Computed values

We ran vdW-DF3-opt2 on ordered Cd0.5Mg0.5Se (space group Pmmn) (remark: doubtful: the gap is so narrow that the bands may be crossed or inverted) and found that its calculated direct gap E_g,dir is 0.783 eV.